First-principles data

A lattice Ga atom given an initial recoil energy in GaSb (space group F4̄3m, #216) (one 7.57 eV recoil event along [0.27 -0.77 1] in a 144-atom cell at 0 K, 4-fold coordinated by Sb, launched 48° from the vector to a bonded neighbour, initial line of flight passing 1.1 Å from the Ga atom 4.2 Å ahead) was studied in r2SCAN meta-GGA (remark: not checked against measurements), where its stored energy E_stored of the displacement damage after structural relaxation equals 4.08 eV.
A lattice Ga atom given an initial recoil energy in GaN (space group P6₃mc, #186) (WZ, 4 bonds to N, 192-atom cell, 0 K, knock-on ≈3° off [0001], 3° from head-on with a bonded atom, impact parameter b = 0.1 Å to N 1.9 Å ahead, E_PKA = 42.8 eV, single run) was studied in PBEsol on r2SCAN geometries (remark: not checked against measurements), where its stored energy E_stored of the displacement damage after structural relaxation equals 7.39 eV.
A lattice Al atom given an initial recoil energy in AlF₃ (176-atom α-AlF₃ supercell at 0 K, 6-fold F-coordinated recoil atom, v ∥ [-0.28 1 -0.72 -0.28], 24° to the nearest bond, b = 0.8 Å for the F atom 1.6 Å ahead, one trajectory, T_recoil = 74 eV) was studied in r2SCAN meta-GGA (remark: not checked against measurements), where its stored energy E_stored of the displacement damage after structural relaxation equals 12.57 eV.
A lattice O atom given an initial recoil energy in InGaZnO₄ (layered Ga/Zn-ordered phase, axes b < a < c, first shell 2 Ga and 2 Zn, N = 182, 0 K, initial velocity along [0.54 1 0.46], 52° from the nearest neighbour bond, In atom 4.6 Å along the track at 1.1 Å impact parameter, one trajectory, recoil energy 14.3 eV) was studied in r2SCAN meta-GGA (remark: not checked against measurements), where its stored energy E_stored of the displacement damage after structural relaxation equals 5.73 eV.